First-principles data

With r²SCAN, we obtain for Sr₈Fe₃N₈ (100) (C2/m) (a half-occupied layer of Sr termination above SrN) a work function φ of 2.59 eV.
Calculations on TiP-type HfP (0001) (P6₃/mmc) (a half-occupied layer of P termination above Hf) with r²SCAN yield a work function φ of 5.28 eV.
With r²SCAN, we obtain for WCo₇ (101̄0) (P6̄m2) (2 Co termination above 2 Co and 2 Co) a work function φ of 4.73 eV.
With r²SCAN, we obtain for the (310) surface of Sr2PrCu2GaO7 (Ima2) (ending in Cu over Cu and Sr) a work function φ of 4.29 eV.
With r²SCAN, we obtain for the (001) surface of Sc2Te (Pnma) (ending in Te (out of ScTe) over Sc (out of ScTe), Sc, Sc, Sc, Te, Sc, Te, 2 Sc, Te, Sc, Te, Sc, Sc, Sc, ScTe, ScTe and Sc) a work function φ of 3.21 eV.
With r²SCAN, we obtain for Hf₂Cr₂C₃ (100) (C2/m) (C termination above Hf) a work function φ of 5.07 eV.
Calculations on half-Heusler TiFeSb (111) (Ti termination above Fe) with r²SCAN yield a work function φ of 3.28 eV.
Calculations on BaNiCuAs₂ (001) (I4̄m2) (a half-occupied layer of Ba termination above As) with r²SCAN yield a work function φ of 1.28 eV.
Calculations on ErCu₄Au (110) (F4̄3m) (ErCu₂Au termination above 2 Cu) with r²SCAN yield a work function φ of 3.53 eV.
Calculations on the (101) surface of BiAsSe (Pnma) (ending in Se over Bi) with r2SCAN+rVV10 yield a work function φ of 4.64 eV.
Calculations on Ru₂Pt₃ (011̄2) (R3̄m) (Ru termination above Pt) with r²SCAN yield a work function φ of 5.14 eV.
Calculations on BiAlIrO₆ (101̄0) (P3̄1c) (a half-occupied layer of Bi₂O₄ termination above AlIr) with r²SCAN yield a work function φ of 5.58 eV.